Calculated properties

## interstitial O near the a-HfO2/a-Al2O3 interface, 0.9 Å into the amorphous HfO2 from interface 1, bonded to 1 Hf + 1 O at charge +2, bonded to 2 Al + 1 Hf at charge -2
HSE06 results
remark: one site in one model; shallow levels aren't counted; includes a wider rearrangement of the stack; its depth differs with its charge
stable charge with the Fermi level at the VBM of amorphous HfO2: 2 e
stable charge with the Fermi level at the CBM of amorphous HfO2: -2 e

## N-decorated O vacancy near the interface of amorphous HfO2 on amorphous SiO2, at a depth of 2.7 Å in amorphous HfO2 from interface 1
HISS results
remark: one site in one model; shallow levels aren't counted; the passivant doesn't stay bonded at the defect; the defect moves or rebonds away from this site; includes a wider rearrangement of the stack; a more oxidized form may be more stable
stable charge with the Fermi level at the VBM of amorphous HfO2: 5 e
stable charge with the Fermi level at the CBM of amorphous HfO2: -1 e